Calculated properties

BaSiTe₃ in No. 12 / PET-OMat-S (machine-learned potential) (remark: without LO-TO splitting) / top optical phonon: 373 cm⁻¹